crystal & system & theory & remark & Ga-69 isotropic HFCC [MHz] & smallest-magnitude ⁶⁹Ga A-tensor principal value [MHz] & ⁶⁹Ga hyperfine coupling A$_{yy}$ (intermediate-magnitude principal value) [MHz] & principal value of A(⁶⁹Ga) with the largest magnitude [MHz] \\
\hline
amorphous InGaZnO4 & Ga atom (neighbours O at 1.79, 1.82 and 1.88 Å; nearest metal Zn at 3.10 Å; 1.86 Å from the defect) with the most spin in its sphere at an O vacancy (charge +1; the missing O was bonded to 1 In, 1 Ga and 2 Zn; nearest metals Ga at 1.9 Å, Zn at 2.0 Å, In at 2.5 Å, Zn at 2.6 Å and Zn at 3.3 Å) & DFT (r2SCAN) & not checked against measurements; a learned potential made the glass; it may ionize in a larger cell; this method's Ga and In couplings were 30 to 70% too small in two measured radicals; the isotropic part lacks core polarization; this form is never the stable one in HSE06 & 1107 & 1057 & 1061 & 1204 \\
amorphous form of Ga$_{2}$O$_{3}$ & Ga atom (neighbours O at 1.85, 1.86, 1.89 and 1.89 Å; nearest metal Ga at 2.95 Å; 2.96 Å from the defect) at interstitial H (charge 0; as H on metal; nearest metals Ga at 1.8 Å, Ga at 1.9 Å, Ga at 2.4 Å, Ga at 2.9 Å and Ga at 3.0 Å) & HSE06 on r2SCAN geometries & a learned potential made the glass; the structure isn't a minimum in HSE06; this method's Ga and In couplings were 30 to 70% too small in two measured radicals; the isotropic part lacks core polarization; this form is never the stable one in HSE06 & 32.6 & 28.5 & 28.8 & 40.5 \\
Ga-Zn-O in the amorphous phase (Ga:Zn at. ratio 1:1) & Ga atom (neighbours O at 1.81, 1.84, 1.84 and 1.87 Å; nearest metal Ga at 3.00 Å; 4.94 Å from the defect) at an O vacancy (charge +1; the missing O was bonded to 2 Ga and 1 Zn; nearest metals Ga at 1.8 Å, Zn at 2.5 Å, Ga at 2.7 Å, Zn at 3.6 Å and Ga at 3.7 Å) & HSE06 on r2SCAN geometries & not checked against measurements; a learned potential made the glass; this method's Ga and In couplings were 30 to 70% too small in two measured radicals; the isotropic part lacks core polarization; this form is never the stable one in HSE06 & 59.9 & 56.3 & 56.8 & 66.4 \\
Ga-Zn-O in the amorphous phase (Ga:Zn at. ratio 5:1) & Ga atom (neighbours O at 1.85, 1.87, 1.93 and 1.96 Å; nearest metal Ga at 2.85 Å; 2.28 Å from the defect) at an O vacancy holding one H (charge 0; as H on metal; the missing O was bonded to 3 Ga; nearest metals Ga at 1.7 Å, Ga at 2.2 Å, Ga at 2.3 Å, Zn at 3.2 Å and Ga at 3.5 Å) & DFT (r2SCAN) & not checked against measurements; a learned potential made the glass; this method's Ga and In couplings were 30 to 70% too small in two measured radicals; the isotropic part lacks core polarization; this form is never the stable one in HSE06 & 295 & 273 & 274 & 337 \\